Compound  Symmetry  Case  Method  Remark  Result
MgMnNi4Au2N2  I4/mmm  -  MACE-MPA-0 (machine-learned potential)  not the ground state; without LO-TO splitting  highest phonon wavenumber at q = 0 (without LO–TO splitting) 530 cm^-1
NaBC  P63/mmc  +3% biaxial strain in the (0001) plane, other dimensions held  r2SCAN meta-GGA  -  frequency of the lowest Γ-point optical mode (negative values denote imaginary frequencies) 158.5 cm^-1; relative permittivity εr (electronic contribution, averaged over directions) 8.047; directionally averaged long-wavelength refractive index 2.837